Calculated properties

YCuIn (P6̄2m) by r²SCAN => volume 20.9 Å³/atom